Task: estimate the DFT (r2SCAN) result for Al substituting for Sc at the Σ3 (112)[1-10] symmetric tilt grain boundary in L12 Al3Sc (most stable site, one antisite atom per 1.64 nm²).
Answer: d_min(Al-Al) from the antisite atom 2.83 Å, distance from the Al antisite atom to the nearest Sc atom 2.88 Å, AIM charge of the Al antisite -0.22 e and Voronoi volume at the Al antisite site 18.7 Å3

Task: estimate the DFT (r2SCAN) result for Al in place of Ru at the RuAl(110) / TaN(0001) (WC-type, Ta-terminated) coincidence interface (lowest-energy site, 1 antisite per 1.51 nm², 6:10 surface-cell coincidence, twist 24.7°, TaN strain 1.6% and -0.5%) (remark: an idealized interface, with no sites tried inside the TaN).
Answer: d_min(Al-Al) from the antisite atom 2.67 Å, distance from the Al antisite atom to the nearest Ru atom 2.76 Å, AIM charge of the Al antisite 0.99 e and Voronoi volume at the Al antisite site 14.4 Å3

Q: What does DFT (r2SCAN) give for Al on the Ni site at the coincidence interface between NiAl(110) and Si-terminated 3C-SiC(111) (lowest-energy site, 1 antisite per 1.16 nm², 10:14 surface-cell coincidence, twist 10.9°, SiC strain 1.4% and -0.6%) (remark: an idealized interface, with no sites tried inside the SiC)?
A: The d_min(Al-Al) from the antisite atom is 2.56 Å, the distance from the Al antisite atom to the nearest Ni atom is 2.59 Å, the distance from the Al antisite atom to the nearest Si atom is 2.70 Å, the distance from the Al antisite atom to the nearest C atom is 3.17 Å, the Hirshfeld spin moment of the Al antisite atom is 0.00 μB and the Voronoi volume at the Al antisite site is 14.3 Å3.